Simulation summary

delafossite YCuO2 (space group R-3m), +2% biaxial strain in the (11-20) plane, other dimensions held; MACE-MPA-0 (machine-learned potential); energy relative to the unstrained cell 11.76 meV/atom; mean in-plane stress, positive in tension 5.732 GPa
Ba₂Au₂Sn (space group Immm), biaxially strained by -3% in the (100) plane; MACE-MPA-0 (machine-learned potential); energy relative to the unstrained cell 10.17 meV/atom; mean in-plane stress, positive in tension -1.810 GPa
rock-salt BaO (space group Fm-3m), +2.4% biaxial strain in the (001) plane, other dimensions held; rigid-ion Morse (force field); energy relative to the unstrained cell 10.52 meV/atom; mean in-plane stress, positive in tension 3.139 GPa
KNbO3 (space group Amm2), +2.25% shear strain between [001] and [100]; DFT-LDA; energy relative to the unstrained cell 1.812 meV/atom; shear stress 2.089 GPa
4H-zinc sulfide, +2% strain along [112̄0], no Poisson relaxation; DFT (r2SCAN); energy relative to the unstrained cell 3.074 meV/atom; uniaxial stress, positive in tension 2.474 GPa
Cs₅H₃F₂ (space group C2/m), biaxially strained by -2.4% in the (001) plane; r²SCAN+D4; energy relative to the unstrained cell 3.198 meV/atom; mean in-plane stress, positive in tension -0.751 GPa
LaInF₆ (space group Fm3̄m), biaxially strained by +1% in the (001) plane; PET-MAD-S 1.6 (machine-learned potential); energy relative to the unstrained cell 2.473 meV/atom; mean in-plane stress, positive in tension 1.836 GPa
ordered Mg₀.₅Zn₀.₅O (space group I4₁/amd), biaxially strained by -2.25% in the (001) plane; WC; energy relative to the unstrained cell 10.30 meV/atom; mean in-plane stress, positive in tension -7.737 GPa
silicon carbide (space group Cmmm), biaxially strained by +0.8% in the (001) plane; r²SCAN+D3(BJ); energy relative to the unstrained cell 1.609 meV/atom; mean in-plane stress, positive in tension 2.296 GPa
BaLaAu2Sn2 (space group P-3m1), +1.5% uniaxial strain along [0001]; SevenNet-0 (machine-learned potential); energy relative to the unstrained cell 0.504 meV/atom; uniaxial stress, positive in tension 0.363 GPa
SnSiO4 (space group Cmmm), +3% shear strain between [001] and [010]; DFT (r2SCAN); energy relative to the unstrained cell 2.377 meV/atom; shear stress 2.560 GPa
tetragonal SrTiO3 (space group I4/mcm), +3.6% shear strain between [110] and [001]; DFT (PBEsol); energy relative to the unstrained cell 4.755 meV/atom; shear stress 3.795 GPa
SrAgSCl (space group P4/nmm), uniaxial strain ε = +2.4% along [001]; DFT (r2SCAN); energy relative to the unstrained cell 1.691 meV/atom; uniaxial stress, positive in tension 0.999 GPa
CuAu-ordered copper indium sulfide (space group P4̄m2), biaxially strained by +2% in the (100) plane; MACE-MPA-0 (machine-learned potential); energy relative to the unstrained cell 5.918 meV/atom; mean in-plane stress, positive in tension 2.140 GPa
CoNi₃Si₈ (space group Pm3̄m), uniaxial strain ε = -2.25% along [110]; MACE-MPA-0 (machine-learned potential); energy relative to the unstrained cell 3.638 meV/atom; uniaxial stress, positive in tension -3.827 GPa
ordered CdS₀.₄Se₀.₆ (space group R3m), biaxially strained by -1% in the (0001) plane; Stillinger-Weber (force field); energy relative to the unstrained cell 2.062 meV/atom; mean in-plane stress, positive in tension -1.265 GPa
GaAl3P2Bi2 (space group R3m), -0.75% biaxial strain in the (0001) plane; PBEsol+D3(BJ); energy relative to the unstrained cell 1.130 meV/atom; mean in-plane stress, positive in tension -0.965 GPa
LaNiPdAs2 (space group I-4m2), +1.5% biaxial strain in the (110) plane, other dimensions held; MACE-MPA-0 (machine-learned potential); energy relative to the unstrained cell 5.074 meV/atom; mean in-plane stress, positive in tension 2.758 GPa
rock-salt indium nitride (space group Fm3̄m), uniaxial strain ε = -3% along [110]; PBEsol+D3; energy relative to the unstrained cell 10.78 meV/atom; uniaxial stress, positive in tension -9.423 GPa
Li₂Ga (space group Cmcm), uniaxial strain ε = -1% along [010]; PET-MAD-S 1.6 (machine-learned potential); energy relative to the unstrained cell 0.153 meV/atom; uniaxial stress, positive in tension -0.347 GPa
B1 magnesium oxide, uniaxial strain ε = +1.5% along [111]; DFT (r2SCAN); energy relative to the unstrained cell 2.198 meV/atom; uniaxial stress, positive in tension 5.449 GPa
indium sulfide (space group C2/m), biaxially strained by +2% in the (001) plane; DFT (r2SCAN); energy relative to the unstrained cell 6.229 meV/atom; mean in-plane stress, positive in tension 2.049 GPa
B₂AsSb (space group P4̄m2), uniaxial strain ε = -0.75% along [001]; DFT (r2SCAN); energy relative to the unstrained cell 0.611 meV/atom; uniaxial stress, positive in tension -1.595 GPa
wurtzite gallium arsenide (space group P6₃mc), [0001], [112̄0] shear strain component = +2.25%; GFN1-xTB (tight binding); energy relative to the unstrained cell 0.814 meV/atom; shear stress 0.517 GPa
InAl₂P₃ (space group I4̄m2), biaxially strained by -1% in the (001) plane; DFT (PBEsol); energy relative to the unstrained cell 1.572 meV/atom; mean in-plane stress, positive in tension -1.155 GPa
2H-molybdenum ditelluride (space group P6₃/mmc), uniaxial strain ε = +1% along [112̄0]; r²SCAN+rVV10; energy relative to the unstrained cell 0.855 meV/atom; uniaxial stress, positive in tension 1.130 GPa
La₂YFe₃Si₆ (space group C2/m), [100], [010] shear strain component = +3.38%; PET-OMAD-S (machine-learned potential); energy relative to the unstrained cell 3.055 meV/atom; shear stress 1.989 GPa
Cu₂ZnSnS₃Se (space group P1), uniaxial strain ε = +1% along [010]; DFT (PBEsol); energy relative to the unstrained cell 0.316 meV/atom; uniaxial stress, positive in tension 0.506 GPa
CdHgSTe (space group Cm), [010], [001] shear strain component = +2.4%; PET-OMAD-S (machine-learned potential); energy relative to the unstrained cell 0.762 meV/atom; shear stress 0.348 GPa
HgGaAlS₃Se (space group P1), biaxially strained by -3% in the (010) plane; DFT-LDA; energy relative to the unstrained cell 11.14 meV/atom; mean in-plane stress, positive in tension -2.692 GPa
InGa₃Sb₃As (space group Pmm2), uniaxial strain ε = +1.5% along [100]; MACE-MPA-0 (machine-learned potential); energy relative to the unstrained cell 1.222 meV/atom; uniaxial stress, positive in tension 0.876 GPa
silver(III) oxide (space group Fdd2), biaxially strained by -2% in the (100) plane; MACE-MPA-0 (machine-learned potential); energy relative to the unstrained cell 3.470 meV/atom; mean in-plane stress, positive in tension -2.137 GPa